Computed values

Task: estimate the r²SCAN+U+rVV10 result for MnHg2Rb3Cl9 (P-3m1).
Answer: density of states effective mass for electrons 0.24 m0, CB effective density of states at 300 K 2.9e+18 per cm³, separation between the lowest conduction band and the next one of the same spin 1.87 eV, hole eff. mass 0.57 m0, valence band DOS mass 1.3 m0 and effective density of states in the valence band at 300 K 3.9e+19 per cm³

Task: estimate the r²SCAN+rVV10 result for TaBiF8 (P21/m).
Answer: me* 9.00 m0

Task: estimate the r²SCAN+rVV10 result for ZnGa3Sb4 (I-42m).
Answer: σ_abs/V for a small spherical nanoparticle in water at λ = 400–700 nm 7.4 μm²/μm³ and σ_abs/V for a small spherical nanoparticle in water at λ = 700–1350 nm 10 μm²/μm³

Q: What does r²SCAN+rVV10 give for ScAuSrTe3 (P21/m)?
A: The elastic stiffness constant C46 is -1.8 GPa.